crystal  symmetry  method  result  measured
RbGeIO6  P312, No. 149  r2SCAN+rVV10  ρ_calc 4.56 g/cm^3; ΔE vs. competing phases 28 meV atom⁻¹; cohesive energy 3.81 eV atom⁻¹  -
MoScTl2F6  Fm-3m, No. 225  r2SCAN+U  ρ_calc 6.07 g/cm^3; ΔE vs. competing phases 286 meV atom⁻¹  -
Mn2O2HBr2  Pm, No. 6  r2SCAN+rVV10  ρ_calc 4.40 g/cm^3; ΔE vs. competing phases 143 meV atom⁻¹; cohesive energy 3.94 eV atom⁻¹  -
BeO  Fm-3m, No. 225  r²SCAN  ρ_calc 3.50 g/cm^3; ΔE vs. competing phases 504 meV atom⁻¹; cohesive energy 5.79 eV atom⁻¹  BeO (P63mc): cohesive energy = 6.12 eV per atom (heats of formation); BeO (bromellite, P63mc): density = 3.0104 g/cm³ (X-ray density)